| compound | case | functional | remark | standard deviation of the initial-state Ga 1s core-level shift across atoms [eV] | initial-state min(EB) − ⟨EB⟩ for Ga 1s [eV] | maximum ΔEB(Ga 1s) (initial-state, relative to the atoms' mean) [eV] |
|---|---|---|---|---|---|---|
| non-crystalline Ga-Zn oxide of metal composition Ga:Zn = 1:2 | 24 Ga atoms, non-defective cell, melt-quench realization 5 | r2SCAN meta-GGA | not checked against measurements; a learned potential made the glass | 0.24 | -0.35 | 0.48 |